{"compound": "uncovered TiN(100) compared with amorphous Al₂O₃ having an OH density of 7.2 nm⁻²", "system": "initial uptake of tricarbonyl(cycloheptatriene)molybdenum after the inhibitor butanal (100 Pa; a layer with a one-molecule gap in each cell wherever it stays), at 10 Pa precursor", "method": "transition-state theory on optB88-vdW//r2SCAN+rVV10 (no better than guessing on published processes)", "remark": "r2SCAN+rVV10 missed its lab check on sticking probabilities; first steps on ideal surfaces, not a film's selectivity; one patch of a glass that a learned potential made; the slab has a lower form; this approach missed its lab check on selectivity; uptake on Al2O3 is rough; uptake on TiN(100) is rough", "orders of magnitude in uptake-rate ratio, TiN(100) over Al₂O₃, at 150 °C": -12.8, "orders of magnitude in uptake-rate ratio, TiN(100) over Al₂O₃, at 250 °C": -10.1, "orders of magnitude in uptake-rate ratio, TiN(100) over Al₂O₃, at 350 °C": -8.4}